With r2SCAN+rVV10, we obtain for the band of the skeletal bend at C bonded to Mo and O (mixed with the skeletal bend at Mo bonded to five C and O; the 3rd highest in wavenumber of 4 such; one mode per cell) at the reacting site after the step Mo(CO)6 → Mo(CO)5* + CO on hydroxylated m-HfO2(-111) surface (OH coverage: 2.3 nm⁻² terminal, 2.3 nm⁻² bridging) (1.3 nm² cell) (remark: the product may have lower forms) a contribution of the assigned motion to the band of 38 %.